Calculated properties

With rVV10, we obtain for an atomically thin sheet of CoI$_3$ (space group C2/m) (2L) a valence band maximum below the vacuum level of 5.55 eV.
Calculations on the (100) surface of Sr3GeO (space group Pnma) (3.5 Å film) with r2SCAN meta-GGA yield a valence band maximum below the vacuum level of 2.53 eV.
Calculations on an atomically thin sheet of As$_2$GeTe$_4$ (space group R$\bar{3}$m) (number of layers: 1) with DFT-LDA yield a valence band maximum below the vacuum level of 4.87 eV.
Calculations on a (11$\bar{2}$0) thin film of In$_4$NP$_3$ (≈10-Å-thick layer) with DFT-LDA yield a valence band maximum below the vacuum level of 5.37 eV.
With GGA-PBEsol, we obtain for the (100) LiNaO$_4$Se surface (space group I$\bar{4}$) (10.5 Å thick film) a valence band maximum below the vacuum level of 7.47 eV.
Calculations on an atomically thin sheet of AgCrP$_2$S$_6$ (space group P2/c) (number of layers: 1) with rVV10 (remark: not the ground state) yield a valence band maximum below the vacuum level of 6.19 eV.
With HSE12s, we obtain for an atomically thin sheet of Se$_5$Sn (space group C2/m) (4L) a valence band maximum below the vacuum level of 6.07 eV.
Calculations on a (100) film of Ba2MgAsSb (about 10 Å thick (on the ordered crystal's own axes), with Sr for the outermost Ba) with GGA-PBEsol yield a valence band maximum below the vacuum level of 3.69 eV.
Calculations on the (001) surface of CsLiI2 (space group P4/nmm) (10.5 Å film) with HSE06 hybrid DFT yield a valence band maximum below the vacuum level of 5.86 eV.
Calculations on the (10$\bar{1}$0) AgCs$_2$I$_6$La surface (space group P$\bar{3}$m1) (7.2 Å thick film) with GGA-PBEsol yield a valence band maximum below the vacuum level of 5.07 eV.
With HSE06+D3(BJ), we obtain for an atomically thin sheet of PtS$_5$Se$_5$Sn$_4$ (space group Cm) (number of layers: 1) (remark: doubtful) a valence band maximum below the vacuum level of 6.53 eV.
With SCAN, we obtain for the (100) AuLiS$_2$ surface (space group C2/m) (16.8 Å thick film) a valence band maximum below the vacuum level of 6.21 eV.